First-principles data

compound	space group	method	result
IrTeCl	P3m1	r2SCAN+D4	V/N 24.1 A^3/atom
W2Si2CN4	P6_3/mmc	GGA-PBE	density 8.07 g/cm^3; decomposition energy (negative if stable) -56 meV atom⁻¹; crystal binding energy relative to isolated atoms 6.85 eV atom⁻¹; Fermi-level density of states 0.03 per eV per atom